Calculated properties

(11-20)-oriented EuAl2Ge2 surface [P-3m1, No. 164], 4.2-Å-thick slab by r²SCAN => total magnetic moment per atom 1.4 Bohr magnetons per atom
SrAg2SbAs [P4/nmm, No. 129] by r²SCAN => cell volume per atom 24 Å3/atom